PBEsol gives the Au$_{2}$Zn$_{2}$In (100) surface (P4/mbm) (t$_{film}$ = 11.7 Å) a vacuum work function of 4.6 eV.

PBEsol predicts that the Ru$_{3}$Ir (100) surface (Imm2) (t$_{film}$ = 8.1 Å) has a vacuum work function of 4.7 eV.

HSE06 gives a (101) film of VMo4Si3 (about 11 Å thick (on the ordered crystal's own axes), with Nb for the outermost Mo) a vacuum work function of 3.9 eV.

PBEsol gives the ZrMn$_{6}$Ge$_{6}$ (10$\bar{1}$1) surface (P6/mmm) (t$_{film}$ = 7.7 Å) a vacuum work function of 4.6 eV.

r2SCAN predicts that the MgAuAg$_{3}$ (010) surface (Cmcm) (t$_{film}$ = 10.4 Å) has a vacuum work function of 4.2 eV.

HSE06 predicts that the YPtPdIn (110) surface (F$\bar{4}$3m) (t$_{film}$ = 7.1 Å) has a vacuum work function of 3.7 eV.

r2SCAN predicts that the NbV$_{2}$C (010) surface (Cmcm) (t$_{film}$ = 13.2 Å) has a vacuum work function of 3.9 eV.

r2SCAN+rVV10 predicts that the Sn$_{2}$AsTe (11$\bar{2}$0) surface (R3m) (t$_{film}$ = 8.2 Å) (remark: doubtful) has a vacuum work function of 4.3 eV.